Calculated properties

[r²SCAN] calcium iron silicide CaFe₂Si₃ (Cmcm, orthorhombic): largest spin moment within a sphere = 1.55 μB